First-principles data

crystal & symmetry & case & method & remark & result \\
\hline
α-Al2O3 & - & magnesium on the aluminum site neighboring an interstitial hydrogen atom, net spin moment: 2 μB for charge +2, 1 μB for charge +1 & HSE06 + one-dimensional multiphonon theory & it has rearranged away from the named sites; one charge is never the lowest (negative U); such values missed their lab check badly, and real capture can be far faster & hole capture cross section by direct multiphonon emission at 300 K for the defect in charge state +1 3.2e-19 cm²; hole capture cross section by direct multiphonon emission at 150 K for the defect in charge state +1 2.6e-20 cm²; hole capture cross section by direct multiphonon emission at 450 K for the defect in charge state +1 1.4e-18 cm²; nonradiative hole capture coefficient at 300 K, direct multiphonon emission, for a centre initially in charge state +1 2.6e-12 cm³/s; activation energy of the hole capture cross section near 300 K for charge state +1 0.10 eV \\
bixbyite In2O3 & - & nitrogen on the oxygen site, net spin moment: 1 μB for charge +2, 0 μB for charge +1 & HISS + one-dimensional multiphonon theory with HSE06 coupling & one charge is never the lowest (negative U); the host also self-traps holes; from an extrapolated curve; the repulsion is overstated; depends on where the coupling is taken; such values missed their lab check badly, and real capture can be far faster & hole capture cross section by direct multiphonon emission at 300 K for the defect in charge state +1 4e-22 cm² \\
rutile TiO2 & - & mercury on the titanium site, net spin moment: 1 μB for charge -1, 0 μB for charge -2 & DD-r2SCAN + one-dimensional multiphonon theory with HSE06 coupling & one charge is never the lowest (negative U); depends on the cell's size; such values missed their lab check badly, and real capture can be far faster & σn (direct multiphonon, 300 K, q = -1) 1.4e-23 cm² \\
α-quartz SiO2 & - & aluminum on the silicon site neighboring an oxygen monovacancy, spin magnetic moments of 0 and 1 μB in charge states +1 and 0, respectively, metastable in charge state 0 & HISS + one-dimensional multiphonon theory with HSE06 coupling & one charge is never the lowest (negative U); one vibration describes it poorly; from an extrapolated curve; near or past the s-wave limit, so it only shows fast capture; such values missed their lab check badly, and real capture can be far faster & σn (direct multiphonon, 300 K, q = +1) 6.2e-12 cm² \\
beta-Si3N4 & P63/m & germanium on the silicon site neighboring phosphorus on the silicon site, spin magnetic moments of 1 and 0 μB in charge states 0 and -1, respectively, metastable in charge state 0 & r2SCAN + one-dimensional multiphonon theory with HSE06 coupling & one charge is never the lowest (negative U); it has rearranged away from the named sites; one vibration describes it poorly; the carrier moves to other atoms on the way, and a lower barrier may exist; other routes probably dominate; such values missed their lab check badly, and real capture can be far faster & hole capture cross section by direct multiphonon emission at 300 K for the defect in charge state -1 2.7e-14 cm² \\
zinc-blende CdTe & F-43m & interstitial H, net spin 1 μB at charge 0 and 0 μB at charge -1 & r2SCAN + one-dimensional multiphonon theory with HSE06 coupling & one charge is never the lowest (negative U); one vibration describes it poorly; such values missed their lab check badly, and real capture can be far faster & σn (direct multiphonon, 300 K, q = 0) 3.6e-24 cm² \\
3C-SiC & F-43m & zinc on the silicon site, net spin moment: 1 μB for charge -1, 0 μB for charge -2 & HSE06 + one-dimensional multiphonon theory & from an extrapolated curve; other routes probably dominate; such values missed their lab check badly, and real capture can be far faster & hole capture cross section by direct multiphonon emission at 300 K for the defect in charge state -2 9.4e-18 cm²; hole capture cross section by direct multiphonon emission at 150 K for the defect in charge state -2 1e-17 cm²; hole capture cross section by direct multiphonon emission at 450 K for the defect in charge state -2 1.5e-17 cm²; nonradiative hole capture coefficient at 300 K, direct multiphonon emission, for a centre initially in charge state -2 8.3e-11 cm³/s; activation energy of the hole capture cross section near 300 K for charge state -2 0.01 eV \\
alpha-CaF2 & - & interstitial hydrogen atom, net spin moment: 0 μB for charge +1, 1 μB for charge 0 & HSE06 + one-dimensional multiphonon theory & one charge is never the lowest (negative U); one vibration describes it poorly; from an extrapolated curve; other routes probably dominate; such values missed their lab check badly, and real capture can be far faster & σn (direct multiphonon, 300 K, q = +1) 5.4e-22 cm²; σn (direct multiphonon, 150 K, q = +1) 1.3e-23 cm²; σn (direct multiphonon, 450 K, q = +1) 2.5e-20 cm²; Cn (300 K, direct multiphonon capture, defect charge q = +1 before capture) 8.6e-15 cm³/s; local Arrhenius activation energy of the electron-capture cross-section σn at about 300 K, trap charge +1 before capture 0.23 eV \\